Calculated properties

H-elimination step cyclo[C(CHCH)CCCHCH]* → cyclo[C(CHC)CCCHCH]* + H* on an Ru(10-15) slab / harmonic transition-state theory on RPBE//rev-vdW-DF2 / log10 of the forward rate coefficient in s⁻¹ at 200 °C: 8.6 / log10 of the forward rate coefficient in s⁻¹ at 300 °C: 9.4 / log10 of the forward rate coefficient in s⁻¹ at 400 °C: 10.0 / log10(k$_{rev}$/s⁻¹) at 300 °C, per site at unit coverages: 5.3
splitting of SiClCH₃* into co-products CH₃* and SiCl* on the (110) face of molybdenum / harmonic transition-state theory on r²SCAN+rVV10//rev-vdW-DF2 (remark: the same calculation in rev-vdW-DF2 missed its lab check on barriers) / log10 of the forward rate coefficient in s⁻¹ at 200 °C: 9.8 / log10 of the forward rate coefficient in s⁻¹ at 300 °C: 10.3 / log10 of the forward rate coefficient in s⁻¹ at 400 °C: 10.6 / log10(k$_{rev}$/s⁻¹) at 300 °C, per site at unit coverages: 2.1